Computed values

Calculations on an In atom (bonded to 6 O; to 5 O without the defect; 3.85 Å from the defect) at interstitial H (charge +1; as a hydroxyl; nearest metals In at 2.3 Å, In at 2.6 Å, In at 2.7 Å, In at 2.9 Å and In at 3.3 Å) in In-Ga-Zn oxide (amorphous, 3:1:1 metal atomic ratio) with LAK on r²SCAN geometries (remark: such values missed their lab check, which had only other elements; a learned potential made the glass; includes a lasting rearrangement of the glass) yield a C_Q(¹¹⁵In) of -194 MHz. With HSE06 on r²SCAN geometries, we obtain for an In atom (bonded to 5 O; 3.42 Å from the defect) at an O vacancy with one H 2.5 Å away (charge -1; as H on metal; the missing O was bonded to 3 In; the metals nearest to the vacant site are In at 1.7 Å, In at 2.0 Å, In at 2.5 Å, In at 3.3 Å and In at 4.0 Å) in amorphous In2O3 (remark: such values missed their lab check, which had only other elements; a learned potential made the glass; it may ionize in a larger cell; metals trap two of the electrons, and in HSE06 such forms are almost never as stable as charge +1) a C_Q(¹¹⁵In) of 329 MHz. Calculations on an In atom (bonded to 5 O; to 4 O without the defect; 3.96 Å from the defect) at interstitial H (charge -1; as H on metal; nearest metals In at 1.8 Å, In at 2.0 Å, Zn at 2.4 Å, Zn at 2.7 Å and In at 3.2 Å) in In-Ga-Zn oxide (amorphous, 2:1:2 metal atomic ratio) with HSE06 on r²SCAN geometries (remark: such values missed their lab check, which had only other elements; a learned potential made the glass; usually not the lowest form at this charge) yield a C_Q(¹¹⁵In) of -195 MHz. With HSE06 on r²SCAN geometries, we obtain for an In atom (bonded to 6 O; 3.00 Å from the defect) at an O vacancy holding two H (charge 0; as two H on metals; the missing O was bonded to 3 In; nearest metals In at 2.1 Å, In at 2.2 Å, In at 2.2 Å, In at 3.0 Å and In at 3.4 Å) in In-Ga-Zn oxide (amorphous, 4:1:1 metal atomic ratio) (remark: such values missed their lab check, which had only other elements; a learned potential made the glass; the sign means little, as η is near 1) a C_Q(¹¹⁵In) of 211 MHz. With r²SCAN, we obtain for an In atom (bonded to 6 O; 3.46 Å from the defect) at an O vacancy with one H 2.3 Å away (charge -1; as H on metal; the missing O was bonded to 1 In and 2 Zn; the metals nearest to the vacant site are Zn at 1.5 Å, Zn at 1.6 Å, In at 1.8 Å, In at 3.0 Å and In at 3.7 Å) in amorphous InZnO_x (In/Zn = 5/1) (remark: such values missed their lab check, which had only other elements; a learned potential made the glass; it may ionize in a larger cell; metals trap two of the electrons, and in HSE06 such forms are almost never as stable as charge +1) a C_Q(¹¹⁵In) of -275 MHz and a η_Q of 0.43. With LAK on r²SCAN geometries, we obtain for an In atom (bonded to 6 O; to 5 O without the defect; 2.85 Å from the defect) at interstitial H (charge -1; as a hydroxyl; nearest metals Ga at 2.4 Å, Zn at 2.4 Å, In at 2.5 Å, In at 2.8 Å and Ga at 3.3 Å) in InGaZnO4 (amorphous, quench rate = 3 K/ps) (remark: such values missed their lab check, which had only other elements; a learned potential made the glass; it may ionize in a larger cell; metals trap two of the electrons, and in HSE06 such forms are almost never as stable as charge +1; includes a lasting rearrangement of the glass) a C_Q(¹¹⁵In) of -189 MHz. Calculations on an In atom (bonded to 6 O at 2.10 to 2.27 Å) in amorphous InGaO_x (In/Ga = 1/1) (defect-free, quenched sample 6) with r²SCAN with semicore states (remark: such values missed their lab check, which had only other elements; a learned potential made the glass) yield a C_Q(¹¹⁵In) of 167 MHz. With LAK on r²SCAN geometries, we obtain for an In atom (bonded to 5 O; 3.99 Å from the defect) at interstitial H (charge +1; as a hydroxyl; nearest metals Zn at 2.4 Å, In at 2.5 Å, In at 2.6 Å, In at 2.7 Å and Zn at 2.8 Å) in amorphous In-Zn oxide (In:Zn = 2:1) (remark: such values missed their lab check, which had only other elements; a learned potential made the glass; the sign means little, as η is near 1) a C_Q(¹¹⁵In) of 152 MHz. With r²SCAN with semicore states, we obtain for an In atom (bonded to 6 O at 2.05 to 2.48 Å) in amorphous InZnO_x (In/Zn = 1/2) (defect-free, quenched sample 7) (remark: such values missed their lab check, which had only other elements; a learned potential made the glass) a C_Q(¹¹⁵In) of -291 MHz. Calculations on an In atom (bonded to 6 O; 3.87 Å from the defect) at interstitial H (charge -1; as a hydroxyl; nearest metals Ga at 2.4 Å, In at 2.8 Å, In at 3.0 Å, In at 3.2 Å and Ga at 3.2 Å) in In-Ga-Zn oxide (amorphous, 3:2:1 metal atomic ratio) with r²SCAN (remark: such values missed their lab check, which had only other elements; a learned potential made the glass; it may ionize in a larger cell; metals trap two of the electrons, and in HSE06 such forms are almost never as stable as charge +1; includes a lasting rearrangement of the glass) yield a C_Q(¹¹⁵In) of 189 MHz and a η_Q of 0.22. With LAK on r²SCAN geometries, we obtain for an In atom (bonded to 6 O; 3.69 Å from the defect) at interstitial H (charge -1; as H on metal; nearest metals Zn at 1.5 Å, Zn at 1.8 Å, Zn at 1.9 Å, Zn at 2.9 Å and Zn at 3.4 Å) in amorphous In-Ga-Zn oxide (In:Ga:Zn = 2:1:3) (remark: such values missed their lab check, which had only other elements; a learned potential made the glass; usually not the lowest form at this charge; includes a lasting rearrangement of the glass) a C_Q(¹¹⁵In) of 246 MHz. With LAK on r²SCAN geometries, we obtain for an In atom (bonded to 6 O; 2.51 Å from the defect) at an O vacancy (charge 0; the missing O was bonded to 3 In; nearest metals In at 1.8 Å, In at 2.0 Å, In at 2.5 Å, Zn at 3.4 Å and Ga at 3.5 Å) in In-Ga-Zn oxide (amorphous, 2:3:1 metal atomic ratio) (remark: such values missed their lab check, which had only other elements; a learned potential made the glass) a C_Q(¹¹⁵In) of 208 MHz. With r²SCAN with semicore states, we obtain for an In atom (bonded to 5 O at 2.05 to 2.29 Å) in In-Ga-Zn oxide (amorphous, 5:1:6 metal atomic ratio) (defect-free, quenched sample 6) (remark: such values missed their lab check, which had only other elements; a learned potential made the glass; the sign means little, as η is near 1) a C_Q(¹¹⁵In) of 304 MHz. Calculations on an In atom (bonded to 6 O at 2.10 to 2.22 Å) in amorphous In-Ga oxide (In:Ga = 1:2) (defect-free, quenched sample 6) with r²SCAN with semicore states (remark: such values missed their lab check, which had only other elements; a learned potential made the glass) yield a C_Q(¹¹⁵In) of 133 MHz. Calculations on an In atom (with a share of the trapped electrons; neighbours O at 2.13, 2.20, 2.22 and 2.29 Å; nearest metal In at 2.85 Å; 2.49 Å from the defect) at interstitial H (charge -1; as a hydroxyl; nearest metals Zn at 2.5 Å, In at 2.5 Å, Zn at 2.6 Å, In at 2.7 Å and Zn at 2.7 Å) in amorphous InZnO_x (In/Zn = 1/3) with HSE06 on r²SCAN geometries (remark: such values missed their lab check, which had only other elements; a learned potential made the glass; it may ionize in a larger cell; metals trap two of the electrons, and in HSE06 such forms are almost never as stable as charge +1; the sign means little, as η is near 1) yield a C_Q(¹¹⁵In) of -225 MHz and a η_Q of 0.87. Calculations on an In atom (bonded to 6 O; 2.94 Å from the defect) at an O vacancy (charge 0; the missing O was bonded to 1 In and 2 Ga; nearest metals Ga at 1.5 Å, Ga at 1.8 Å, In at 2.9 Å, In at 2.9 Å and Zn at 3.2 Å) in In-Ga-Zn oxide (amorphous, 1:2:1 metal atomic ratio) with HSE06 on r²SCAN geometries (remark: such values missed their lab check, which had only other elements; a learned potential made the glass) yield a C_Q(¹¹⁵In) of 214 MHz.